Simulation summary

Q: What does B3LYP-D4/C-PCM give for the first transition state in the aqueous cleavage of the Si-H bond of Si(OH)3-H by HF (3 further explicit waters, etchant at 1 mol/L, associative path; at this point: Si-F forms and 2 H transfers)?
A: The Si-H bond distance (bond to the leaving group) is 1.477 Å, the abs(ν_imag) is 460 cm^-1, the Si···F distance for the bond being formed is 1.903 Å and the attack angle relative to the bond to the leaving group is 84 °.

Task: estimate the B3LYP-D4/C-PCM result for the second intermediate in the aqueous cleavage of the Si-H bond of Si(BH3⁻)(SiH3)(OH)-H (a cluster model of silicon with boron) by OH⁻ (3 further explicit waters, etchant at 1 mol/L, associative path; at this point: with the bond broken and a new group on the center) (remark: continuum solvation is poor at so high a charge).
Answer: Si-H bond distance (bond to the leaving group) 3.563 Å